Computed values

Crystal	Space group	Method	Computed E_gap [eV]
La2W3O12	Pbcn, No. 60	DFT-r2SCAN	5.2
CaBi2Se2F4	I4/mmm, No. 139	DFT-HSE06	2.1